Computed values

amorphous indium gallium oxide with an atomic In:Ga ratio of 3:1, defects: none | HSE06 ΔSCF on r2SCAN geometries (remark: such values missed their lab check; a learned potential made the glass) | change in the mean binding-energy difference O 1s less Ga 2p (relative to crystalline β-Ga2O3, mean over 4 quenched samples): -0.39 eV | change in the mean binding-energy difference O 1s less Ga 2p (relative to crystalline β-Ga2O3, lowest of 4 quenched samples): -0.46 eV | change in the mean binding-energy difference O 1s less Ga 2p (relative to crystalline β-Ga2O3, highest of 4 quenched samples): -0.33 eV | between-sample variability (1 s.d.) of the shift in the mean O 1s binding energy referenced to Ga 2p, for 4 quenched samples: 0.06 eV | change in the mean binding-energy difference O 1s less In 3d (relative to crystalline In2O3, mean over 4 quenched samples): -0.04 eV | change in the mean binding-energy difference O 1s less In 3d (relative to crystalline In2O3, lowest of 4 quenched samples): -0.09 eV
amorphous gallium zinc oxide with an atomic Ga:Zn ratio of 1:5, melt-quench model no. 2, without defects | LAK ΔSCF on r2SCAN geometries (remark: such values missed their lab check; a learned potential made the glass) | change in the site-averaged binding-energy spacing ΔE$_{B}$(O 1s − Ga 2p) on going from crystalline β-Ga$_{2}$O$_{3}$ to the sample: -0.17 eV | shift in mean XPS binding energy difference (O 1s − Zn 2p), referenced to crystalline ZnO: -0.32 eV
amorphous gallium zinc oxide with an atomic Ga:Zn ratio of 1:2, melt-quench model no. 1, without defects | LAK ΔSCF on r2SCAN geometries (remark: such values missed their lab check; a learned potential made the glass) | change in the site-averaged binding-energy spacing ΔE$_{B}$(O 1s − Ga 2p) on going from crystalline β-Ga$_{2}$O$_{3}$ to the sample: -0.10 eV | shift in mean XPS binding energy difference (O 1s − Zn 2p), referenced to crystalline ZnO: -0.18 eV
amorphous-phase Ga$_{2}$O$_{3}$, melt-quench model no. 1, without defects | HSE06 ΔSCF on r2SCAN geometries (remark: such values missed their lab check; a learned potential made the glass) | change in the site-averaged binding-energy spacing ΔE$_{B}$(O 1s − Ga 2p) on going from crystalline β-Ga$_{2}$O$_{3}$ to the sample: -0.10 eV
amorphous In-Ga-Zn oxide (In:Ga:Zn = 3:1:1), defect-free | r2SCAN ΔSCF (remark: such values missed their lab check; a learned potential made the glass) | change in the mean binding-energy difference O 1s less Ga 2p (relative to crystalline β-Ga2O3, mean over 4 quenched samples): -0.42 eV | change in the mean binding-energy difference O 1s less Ga 2p (relative to crystalline β-Ga2O3, lowest of 4 quenched samples): -0.46 eV | change in the mean binding-energy difference O 1s less Ga 2p (relative to crystalline β-Ga2O3, highest of 4 quenched samples): -0.36 eV | between-sample variability (1 s.d.) of the shift in the mean O 1s binding energy referenced to Ga 2p, for 4 quenched samples: 0.04 eV | change in the mean binding-energy difference O 1s less In 3d (relative to crystalline In2O3, mean over 4 quenched samples): -0.01 eV | change in the mean binding-energy difference O 1s less In 3d (relative to crystalline In2O3, lowest of 4 quenched samples): -0.08 eV
amorphous gallium zinc oxide with an atomic Ga:Zn ratio of 2:1, melt-quench model no. 2, without defects | r2SCAN ΔSCF (remark: such values missed their lab check; a learned potential made the glass) | change in the site-averaged binding-energy spacing ΔE$_{B}$(O 1s − Ga 2p) on going from crystalline β-Ga$_{2}$O$_{3}$ to the sample: -0.16 eV | shift in mean XPS binding energy difference (O 1s − Zn 2p), referenced to crystalline ZnO: -0.02 eV
amorphous-phase InGaZnO$_{4}$, defects: none | r2SCAN ΔSCF (remark: such values missed their lab check; a learned potential made the glass) | change in the mean binding-energy difference O 1s less Ga 2p (relative to crystalline β-Ga2O3, mean over 8 quenched samples): -0.25 eV | change in the mean binding-energy difference O 1s less Ga 2p (relative to crystalline β-Ga2O3, lowest of 8 quenched samples): -0.45 eV | change in the mean binding-energy difference O 1s less Ga 2p (relative to crystalline β-Ga2O3, highest of 8 quenched samples): -0.17 eV | between-sample variability (1 s.d.) of the shift in the mean O 1s binding energy referenced to Ga 2p, for 8 quenched samples: 0.09 eV | change in the mean binding-energy difference O 1s less In 3d (relative to crystalline In2O3, mean over 8 quenched samples): 0.14 eV | change in the mean binding-energy difference O 1s less In 3d (relative to crystalline In2O3, lowest of 8 quenched samples): 0.00 eV
amorphous In-Ga-Zn-O (In:Ga:Zn = 1:3:6), defects: none | LAK ΔSCF on r2SCAN geometries (remark: such values missed their lab check; a learned potential made the glass) | change in the mean binding-energy difference O 1s less Ga 2p (relative to crystalline β-Ga2O3, mean over 4 quenched samples): -0.18 eV | change in the mean binding-energy difference O 1s less Ga 2p (relative to crystalline β-Ga2O3, lowest of 4 quenched samples): -0.22 eV | change in the mean binding-energy difference O 1s less Ga 2p (relative to crystalline β-Ga2O3, highest of 4 quenched samples): -0.13 eV | between-sample variability (1 s.d.) of the shift in the mean O 1s binding energy referenced to Ga 2p, for 4 quenched samples: 0.04 eV | change in the mean binding-energy difference O 1s less In 3d (relative to crystalline In2O3, mean over 4 quenched samples): 0.21 eV | change in the mean binding-energy difference O 1s less In 3d (relative to crystalline In2O3, lowest of 4 quenched samples): 0.05 eV
amorphous In-Ga-Zn-O (In:Ga:Zn = 4:1:1), defects: none | LAK ΔSCF on r2SCAN geometries (remark: such values missed their lab check; a learned potential made the glass) | change in the mean binding-energy difference O 1s less Ga 2p (relative to crystalline β-Ga2O3, mean over 4 quenched samples): -0.41 eV | change in the mean binding-energy difference O 1s less Ga 2p (relative to crystalline β-Ga2O3, lowest of 4 quenched samples): -0.51 eV | change in the mean binding-energy difference O 1s less Ga 2p (relative to crystalline β-Ga2O3, highest of 4 quenched samples): -0.27 eV | between-sample variability (1 s.d.) of the shift in the mean O 1s binding energy referenced to Ga 2p, for 4 quenched samples: 0.1 eV | change in the mean binding-energy difference O 1s less In 3d (relative to crystalline In2O3, mean over 4 quenched samples): 0.02 eV | change in the mean binding-energy difference O 1s less In 3d (relative to crystalline In2O3, lowest of 4 quenched samples): -0.07 eV
amorphous In-Ga-Zn-O (In:Ga:Zn = 1:1:4), defects: none | HSE06 ΔSCF on r2SCAN geometries (remark: such values missed their lab check; a learned potential made the glass) | change in the mean binding-energy difference O 1s less Ga 2p (relative to crystalline β-Ga2O3, mean over 4 quenched samples): -0.28 eV | change in the mean binding-energy difference O 1s less Ga 2p (relative to crystalline β-Ga2O3, lowest of 4 quenched samples): -0.45 eV | change in the mean binding-energy difference O 1s less Ga 2p (relative to crystalline β-Ga2O3, highest of 4 quenched samples): -0.17 eV | between-sample variability (1 s.d.) of the shift in the mean O 1s binding energy referenced to Ga 2p, for 4 quenched samples: 0.13 eV | change in the mean binding-energy difference O 1s less In 3d (relative to crystalline In2O3, mean over 4 quenched samples): 0.09 eV | change in the mean binding-energy difference O 1s less In 3d (relative to crystalline In2O3, lowest of 4 quenched samples): 0.01 eV